DFT results

With DFT-LDA, we obtain for LaSc2H3At6 in Cm a volume of 26.2 Å³ per atom. With HSEsol, we obtain for Al2GaBAs4 in Pmm2 a volume of 20.0 Å³ per atom. Calculations on PbClI in #62 with rVV10 yield a volume of 31.1 Å³ per atom. Calculations on Rb<sub>4</sub>KAgTe<sub>2</sub>H<sub>2</sub> in #139 with BLYP yield a volume of 35.0 Å³ per atom. With AM05, we obtain for BaSrTe<sub>2</sub>O<sub>8</sub> in #148 a volume of 17.3 Å³ per atom. Calculations on Ge<sub>4</sub>C in #160 (+1% (0001) biaxial strain) with PET-OMat-S (machine-learned potential) yield a volume of 19.3 Å³ per atom. Calculations on AlGeP in R3m with SevenNet-0 (machine-learned potential) yield a volume of 21.4 Å³ per atom. With r²SCAN, we obtain for LiYSe<sub>2</sub> in #123 a volume of 23.0 Å³ per atom.